Hf₂Mo [Cmcm, No. 63], uniaxial strain ∥ [010]: +2%, transverse dimensions constant
functional: LAK
calculated band gap: 0.00 eV